Calculated properties

PBEsol run on HfZrTi2Nb2N6 (space group P3m1), under biaxial strain of +2.4% in the (0001) plane, other dimensions fixed finished: mean distance to the nearest neighbour = 2.203 Å, shortest distance from Ti to its first shell of neighbours = 2.140 Å, longest distance from Ti to its first shell of neighbours = 2.232 Å
PBE run on ordered Zr0.25Hf0.75O2 (space group Cmmm), shear strain of +5.4% between the [001] and [100] directions finished: mean distance to the nearest neighbour = 2.092 Å, shortest distance from O to its first shell of neighbours = 2.073 Å, longest distance from O to its first shell of neighbours = 2.141 Å
PBE+D3(BJ) run on ordered MoSe0.25Te1.75 (space group Pm), +1% strain along [100], no Poisson relaxation finished: mean distance to the nearest neighbour = 2.679 Å, shortest distance from Se to its first shell of neighbours = 2.518 Å, longest distance from Se to its first shell of neighbours = 2.523 Å
PBEsol run on ordered HfSe0.75S1.25, atomically thin sheet, -2.4% in-plane biaxial strain finished: mean distance to the nearest neighbour = 2.542 Å, height between the outermost atoms = 3.320 Å, shortest distance from Se to its first shell of neighbours = 2.635 Å, longest distance from Se to its first shell of neighbours = 2.648 Å
PBE+D3(BJ) run on MoAsF (space group R3m), +2.25% uniaxial strain along [1-100], other dimensions held finished: mean distance to the nearest neighbour = 2.305 Å, shortest distance from As to its first shell of neighbours = 2.532 Å, longest distance from As to its first shell of neighbours = 2.550 Å
PBE run on ZrTi3O8 (space group Cm), +2.4% biaxial strain in the (100) plane, other dimensions held finished: mean distance to the nearest neighbour = 1.901 Å, shortest distance from O to its first shell of neighbours = 1.784 Å, longest distance from O to its first shell of neighbours = 2.303 Å
PBEsol run on NbMoSi4 (space group Cmmm), lattice parameters set to CoMoSi4 values finished: mean distance to the nearest neighbour = 2.538 Å, mean distance from the Nb site to its 10 nearest neighbours = 2.566 Å
PBE run on KLaTi2O6 (space group Amm2), shear strain of +1.2% between the [001] and [100] directions finished: mean distance to the nearest neighbour = 2.062 Å, shortest distance from Ti to its first shell of neighbours = 1.893 Å, longest distance from Ti to its first shell of neighbours = 2.091 Å
PBE run on KCdF3 (potassium cadmium trifluoride) (space group Pm-3m), lattice parameters set to KZnF3 values finished: mean distance to the nearest neighbour = 2.237 Å, mean distance from the Cd site to its 6 nearest neighbours = 2.066 Å
PBEsol run on Al4PAs2Sb (space group Pmm2), +2.4% strain along [100], no Poisson relaxation finished: mean distance to the nearest neighbour = 2.459 Å, shortest distance from Sb to its first shell of neighbours = 2.632 Å, longest distance from Sb to its first shell of neighbours = 2.655 Å
PBEsol run on LaB6 (lanthanum hexaboride) (space group Pm-3m), lattice parameters set to CaB6 values finished: mean distance to the nearest neighbour = 1.846 Å, mean distance from the La site to its 24 nearest neighbours = 3.034 Å
PBE+D3(BJ) run on Sc2AlB3N6 (space group P-6), lattice parameters set to Ga2AlB3N6 values finished: mean distance to the nearest neighbour = 1.544 Å, mean distance from the Sc site to its 3 nearest neighbours = 1.987 Å
PBEsol run on TiSi2O6 (space group C222), lattice parameters set to SnSi2O6 values finished: mean distance to the nearest neighbour = 1.655 Å, mean distance from the Ti site to its 4 nearest neighbours = 1.816 Å
PBEsol run on CdZn6O7 (space group R3m), lattice parameters set to MgZn6O7 values finished: mean distance to the nearest neighbour = 1.949 Å, mean distance from the Cd site to its 4 nearest neighbours = 2.128 Å
PBE run on Ba2TiMnSb4 (space group I-4m2), shear strain of +1.5% between the [110] and [001] directions (remark: doubtful) finished: mean distance to the nearest neighbour = 3.048 Å, shortest distance from Sb to its first shell of neighbours = 2.756 Å, longest distance from Sb to its first shell of neighbours = 3.152 Å
LDA run on Fe2Pt2PdNi (space group Cm), +3.6% uniaxial strain along [100], other dimensions held finished: mean distance to the nearest neighbour = 2.597 Å, shortest distance from Pt to its first shell of neighbours = 2.592 Å, longest distance from Pt to its first shell of neighbours = 2.721 Å